Calculated properties

At the PBE level, La3Mn3Sb4 [Fdd2, no. 43] shows a largest spin moment on one atom of 3.340 μB.